Calculated properties

crystal, symmetry, system, functional, remark, energy of formation [eV per atom], experiment
CsCl-type AgMg, -, -, vdW-DF-C09, -, -0.25, formation enthalpy = -37 kJ/mol
ordered Ge0.75Sn0.25, "P3m1, no. 156", -, MACE-MPA-0 (machine-learned potential), -, 0.04, -
HfTi2V2N5, R3m, -, MACE-MPA-0 (machine-learned potential), -, -1.46, -
willemite-II N4Si3, -, -, r2SCAN, -, -1.18, "N4Si3 (phase not stated): formation enthalpy = -787.8 kJ/mol, or -1.166 eV/atom (298.15 K)"
Ni12SbSn3, "Pmm2, no. 25", -, PBEsol, -, -0.22, -
SrCaO2, P-6m2, -, MACE-MPA-0 (machine-learned potential), -, -2.85, -
Hf4ZrW3C8, Cm, -, PBEsol, -, -0.62, -
S2Se2SiSn, -, sheet, r2SCAN, -, -0.40, -
ordered Sn0.125Ge0.875, "P3m1, no. 156", -, SCAN, -, 0.05, -
GeSc, "Cmcm, no. 63", -, PBE, -, -0.83, -
NiSbS4, P2/m, -, PET-OMat-S (machine-learned potential), doubtful: it relaxed to a cell whose proportions differ from the given one's by over 8%, -0.13, -
As2Ga3P, "P6_3mc, no. 186", -, PBEsol, -, -0.32, -